Computed values

DFT (r2SCAN) gives an H atom (of a hydroxyl; nearest O at 0.968 and 2.49 Å; its O has Ga at 1.89 Å (which has 4 O), Zn at 2.07 Å (4 O)) at interstitial H (charge -1; as a hydroxyl; nearest metals Ga at 2.4 Å, Zn at 2.6 Å, Zn at 2.7 Å, Zn at 3.1 Å and Ga at 3.2 Å) in amorphous Ga-Zn oxide (Ga:Zn = 2:1) (remark: such values missed their lab check, which had only other elements; a learned potential made the glass; metals trap two of the electrons) a ²H C_Q of 0.294 MHz and an asymmetry parameter of the nuclear quadrupole interaction of 0.04.
HSE06 on r2SCAN geometries gives an H atom (neighbours In at 1.84 Å (which has 5 O), Ga at 1.89 Å (5 O); nearest O at 2.35 and 2.48 Å) at interstitial H (charge -1; as H on metal; nearest metals In at 1.8 Å, Ga at 1.9 Å, Ga at 2.7 Å, Ga at 3.2 Å and In at 3.2 Å) in amorphous multicomponent oxide with In, Ga and Zn cations in a mole ratio of 2:1:1 (remark: such values missed their lab check, which had only other elements; a learned potential made the glass; the structure isn't a minimum in HSE06; usually not the lowest form at this charge; includes a lasting rearrangement of the glass) a ²H C_Q of 0.062 MHz and an asymmetry parameter of the nuclear quadrupole interaction of 0.25.
HSE06 on r2SCAN geometries predicts that an H atom (of a hydroxyl; nearest O at 0.982 and 1.81 Å; its O has In at 2.24 Å (which has 5 O), In at 2.29 Å (6 O), In at 2.37 Å (6 O)) at interstitial H (charge -1; as a hydroxyl; nearest metals In at 2.4 Å, In at 2.5 Å, In at 2.5 Å, In at 2.9 Å and Ga at 3.2 Å) in amorphous indium-gallium oxide (2:1 In:Ga) (remark: such values missed their lab check, which had only other elements; a learned potential made the glass; it may ionize in a larger cell; metals trap two of the electrons, and in HSE06 such forms are almost never as stable as charge +1; includes a lasting rearrangement of the glass) has a ²H C_Q of 0.247 MHz and an asymmetry parameter of the nuclear quadrupole interaction of 0.05.
DFT (r2SCAN) predicts that an H atom (of a hydroxyl; nearest O at 0.973 and 2.21 Å; its O has Zn at 2.10 Å (which has 4 O), In at 2.25 Å (5 O), In at 2.28 Å (6 O)) at interstitial H (charge -1; as a hydroxyl; nearest metals Zn at 2.3 Å, In at 2.6 Å, In at 2.6 Å, Zn at 2.9 Å and In at 3.0 Å) in amorphous In-Ga-Zn oxide (In:Ga:Zn = 4:1:1) (remark: such values missed their lab check, which had only other elements; a learned potential made the glass; it may ionize in a larger cell; metals trap two of the electrons, and in HSE06 such forms are almost never as stable as charge +1) has a ²H C_Q of 0.284 MHz and an asymmetry parameter of the nuclear quadrupole interaction of 0.03.